DFT results

- Rb3AgO in No. 194: DFT-r2SCAN atomic volume 36.6 Å³/atom
- CsRe4O12 in Im-3m: DFT-r2SCAN calculated energy band gap 0.00 eV